Simulation summary

1. ordered BaTe0.8Se0.2 [I4/m]: r2SCAN+rVV10 net moment 0.0 μB per atom
2. RbCaU2Se4 [R-3m]: DFT (PBE) net moment 0.8 μB per atom
3. γ-copper monoiodide: vdW-DF-cx net moment 0.0 μB per atom
4. double perovskite NaBa2ReO6: r2SCAN meta-GGA net moment 0.0 μB per atom